Simulation summary

1. Y3Ni2Au (space group P4/mmm, No. 123): GGA-PBEsol lattice parameter a 3.400 Å, c-axis length 10.30 Å, calculated density 8.104 g cm⁻³, average nearest-neighbor distance 2.930 Å
2. Ga3AlP2Bi2 (space group R3m): r²SCAN calculated density 5.741 g cm⁻³, average nearest-neighbor distance 2.488 Å, lattice parameter a 4.176 Å, c-axis length 41.15 Å, Bi-site bond length averaged over the 4 nearest neighbours 2.668 Å
3. LiTiTe2 (space group P-3m1): r²SCAN minimum optical phonon frequency ω_min at the Γ point (imaginary modes negative) 99.41 cm-1
4. Y5Zn (space group P4/mmm, No. 123): SevenNet-0 (machine-learned potential) volume per atom 29.5 Å³/atom
5. RuPt (space group P4/mmm, No. 123), +4.5% shear strain between [100] and [001]: GAM density of states within about 0.2 eV of the Fermi energy 1.611 states/eV per atom, average electron speed at the Fermi level 4.141 10⁵ m/s, E_strain 19.95 meV per atom, shear stress component 9.590 GPa
6. NiCoO2 (space group R-3m, No. 166): HSE (remark: doubtful: a missing or small moment may come from starting with too little spin, or none; without LO-TO splitting) ω_max(Γ) 787 cm-1
7. MgCd2O3 (space group Cc, No. 9): r²SCAN volume per atom 14.6 Å³/atom
8. Li2YScS4 (space group P2/m): r²SCAN calculated band gap Eg 2.05 eV
9. Ba3Cu2AgO6 (space group C2/m, No. 12): r²SCAN formation energy -1.75 eV/atom
10. K2NaI2Br (space group Immm, No. 71): vdW-DF (remark: doubtful) hole effective mass (harmonic mean over directions) 1.250 m₀
11. Sc3Zn2Al (space group P-3m1, No. 164): r²SCAN volume per atom 18.8 Å³/atom
12. SrAgBi (space group P-6m2, No. 187): GGA-PBEsol minimum optical phonon frequency ω_min at the Γ point (imaginary modes negative) 26.19 cm-1
13. PbO (space group I4/m, No. 87), +2.4% shear strain between [100] and [001]: rVV10 (remark: without LO-TO splitting) ω_max(Γ) 475 cm-1
14. CsSrCO3F (space group P-6m2, No. 187): r2SCAN+D4 volume per atom 17.5 Å³/atom
15. SrAg2SiS4 (space group I222, No. 23): r²SCAN formation energy -1.04 eV/atom
16. MoRh2Zn (space group P4/mmm, No. 123): r²SCAN volume per atom 13.9 Å³/atom
17. CsNa2Bi (space group Pmmn, No. 59): MACE-MPA-0 (machine-learned potential) minimum optical phonon frequency ω_min at the Γ point (imaginary modes negative) 36.60 cm-1
18. Be2SbN3 (space group Cmc2_1, No. 36), on the lattice of Be2PN3: r²SCAN average nearest-neighbor distance 1.671 Å
19. Ge2TeSe4S2 (space group C2): mBEEF (remark: doubtful: it includes the strain energy of another functional's geometry) formation energy -0.04 eV/atom
20. La2Zn4AlGa3 (space group C222, No. 21): GGA-PBEsol formation energy -0.49 eV/atom
21. Fr2RhF5 (space group P4/mmm, No. 123), -1% biaxial strain in the (001) plane: r2SCAN-L magnetic moment 0.00 μB/atom
22. ZrTi2Al4 (space group I4/mmm): HSE formation energy -0.49 eV/atom
23. CaFeCoP2 (space group I-4m2, No. 119): HSE density of states within about 0.2 eV of the Fermi energy 0.233 states/eV per atom, VRH shear modulus G 114.7 GPa, Hill-averaged Young's modulus 266.6 GPa, elastic stiffness constant C11 335.8 GPa, elastic stiffness constant C12 78.01 GPa, elastic stiffness constant C13 72.59 GPa
24. InGa2 (space group Fd-3m), on the lattice of MgGa2: GGA-PBEsol density of states within about 0.2 eV of the Fermi energy 0.391 states/eV per atom
25. ZrSn2S5Se (space group P3m1): DFT-LDA minimum optical phonon frequency ω_min at the Γ point (imaginary modes negative) 24.71 cm-1
26. MgCuPdZn (space group F-43m, No. 216): HSE calculated band gap Eg 0.00 eV
27. CoGe2 (space group Cmce), +1.5% biaxial strain in the (100) plane: r²SCAN lattice parameter a 10.68 Å, b lattice parameter 5.687 Å, c-axis length 5.690 Å, calculated density 7.851 g cm⁻³, average nearest-neighbor distance 2.464 Å, min. Co–1NN distance 2.455 Å; vs measured: unstrained CoGe2 (face-centered orthorhombic): density = 7.5 g/cm³
28. HfV2Al3In (space group Fmm2, No. 42): PET-OMat-S (machine-learned potential) polycrystalline transverse sound velocity 3.246 km/s, Debye characteristic temperature from elastic data 419.3 K
29. SrCaLi2Sn2 (space group P-3m1): PET-OMAD-S (machine-learned potential) formation energy -0.56 eV/atom
30. NaIrS2 (space group P-3m1): r²SCAN formation energy -0.87 eV/atom
31. KVBr6 (space group C2/m, No. 12): DD-r2SCANH calculated lowest direct bandgap 1.297 eV
32. orthorhombic perovskite YInO3: SevenNet-0 (machine-learned potential) VRH shear modulus G 52.29 GPa, Hill-averaged Young's modulus 139.4 GPa, maximum zone-centre vibrational frequency of the computational cell 593.2 cm-1, polycrystalline Poisson's ratio ν (Hill average) 0.333, vL (polycrystal) 5.786 km/s, polycrystalline transverse sound velocity 2.898 km/s